Ti2InN (titanium indium nitride), thin film exposing the (11-20) face, roughly 9 angstroms thick, using the ordered phase's crystallographic axes; GGA-PBEsol; D(E) averaged from about 0.2 eV below to about 0.2 eV above E_F: 0.576 states/eV per atom
La2Rh2Pd intermetallic (P4/mbm), (1 0 0) surface plane, t_film = 7.4 Å; HSE; D(E) averaged from about 0.2 eV below to about 0.2 eV above E_F: 0.208 states/eV per atom
MoRu3Si2 (molybdenum ruthenium silicide) (P4/mmm); r2SCAN+rVV10; D(E) averaged from about 0.2 eV below to about 0.2 eV above E_F: 0.369 states/eV per atom
Fe2IrRh6 intermetallic (C2/m), (0 0 1) surface plane, t_film = 19.3 Å; EV93; D(E) averaged from about 0.2 eV below to about 0.2 eV above E_F: 1.352 states/eV per atom; spin polarization ratio near the Fermi energy: 14.92 %; largest on-site spin moment: 3.121 Bohr magnetons
Y2IrSi2 (yttrium iridium silicide) (P4/mbm); GGA-PBEsol; D(E) averaged from about 0.2 eV below to about 0.2 eV above E_F: 0.495 states/eV per atom
TiAl12 intermetallic (Im-3), (0 0 1) surface plane, t_film = 3.8 Å; HSE; D(E) averaged from about 0.2 eV below to about 0.2 eV above E_F: 0.465 states/eV per atom
Sc3NiAl3Si2, (10-10) film, about 11 Å thick (on the ordered crystal's own axes), with Mg for the outermost Sc; WC; D(E) averaged from about 0.2 eV below to about 0.2 eV above E_F: 0.455 states/eV per atom
BaAu3Si (R3m); HSE; D(E) averaged from about 0.2 eV below to about 0.2 eV above E_F: 0.268 states/eV per atom
Zr2Zn3 intermetallic (Fdd2), (1 1 0) surface plane, t_film = 7.7 Å; GGA-PBEsol; D(E) averaged from about 0.2 eV below to about 0.2 eV above E_F: 0.969 states/eV per atom
BaPdGe3 (barium palladium germanide), thin film exposing the (100) face, approximately 9 Å thick; r²SCAN (remark: doubtful); D(E) averaged from about 0.2 eV below to about 0.2 eV above E_F: 0.363 states/eV per atom
YAg8 intermetallic (I4/mmm), (1 1 0) surface plane, t_film = 18.6 Å; r²SCAN; D(E) averaged from about 0.2 eV below to about 0.2 eV above E_F: 0.436 states/eV per atom
Ta7Ir6 intermetallic (R-3m), (10-11) surface plane, t_film = 4.5 Å; HSE; D(E) averaged from about 0.2 eV below to about 0.2 eV above E_F: 0.707 states/eV per atom
CaMg5Pt6 intermetallic (Cmmm), (0 1 0) surface plane, t_film = 6.4 Å; GGA-PBEsol (remark: doubtful); D(E) averaged from about 0.2 eV below to about 0.2 eV above E_F: 0.449 states/eV per atom
Ti8Ta (I4/mmm); HSEsol; D(E) averaged from about 0.2 eV below to about 0.2 eV above E_F: 1.003 states/eV per atom
Ir5CoAl4 intermetallic (P4/mmm), (1 1 0) surface plane, t_film = 6.3 Å; r²SCAN; D(E) averaged from about 0.2 eV below to about 0.2 eV above E_F: 0.549 states/eV per atom; spin polarization ratio near the Fermi energy: -2.47 %; largest on-site spin moment: 2.260 Bohr magnetons
Zr2Co2Al (P4/mbm), (100) surface, 3.4 Å film; GGA-PBEsol; D(E) averaged from about 0.2 eV below to about 0.2 eV above E_F: 0.630 states/eV per atom
PdAuSn6Sb2 (palladium gold tin antimonide) (C2); GGA-PBEsol (remark: doubtful); D(E) averaged from about 0.2 eV below to about 0.2 eV above E_F: 0.436 states/eV per atom
Ca2Ir2Ga intermetallic (Immm); GGA-PBEsol; D(E) averaged from about 0.2 eV below to about 0.2 eV above E_F: 0.441 states/eV per atom
Pd2Te3, (10-10) film, about 11 Å thick, with Se for the outermost Te; optPBE-vdW; D(E) averaged from about 0.2 eV below to about 0.2 eV above E_F: 0.396 states/eV per atom
TiNbRu2 intermetallic (P4/mmm), (1 1 0) surface plane, t_film = 6.5 Å; HSE (remark: doubtful); D(E) averaged from about 0.2 eV below to about 0.2 eV above E_F: 0.599 states/eV per atom
NbWMo intermetallic (C2/m), (0 0 1) surface plane, t_film = 9.0 Å; HISS+SOC; D(E) averaged from about 0.2 eV below to about 0.2 eV above E_F: 0.487 states/eV per atom
MgYPd (Pnma), (001) surface, 8.6 Å film; HSE; D(E) averaged from about 0.2 eV below to about 0.2 eV above E_F: 0.644 states/eV per atom
Co2N (Pnnm); HSE; D(E) averaged from about 0.2 eV below to about 0.2 eV above E_F: 0.406 states/eV per atom
Nb2MoGa2 intermetallic (P4/mbm), (1 0 0) surface plane, t_film = 13.5 Å; HISS; D(E) averaged from about 0.2 eV below to about 0.2 eV above E_F: 0.408 states/eV per atom